{"formula": "ordered Si0.5Sn0.5", "sg": "Fmmm", "case": "(001)-oriented surface, H-terminated 11.0 Å slab", "xc": "r2SCAN", "distance between the slab's top and bottom atomic planes, not counting H [Å]": 9.141, "smallest separation between two non-hydrogen atoms [Å]": 2.425}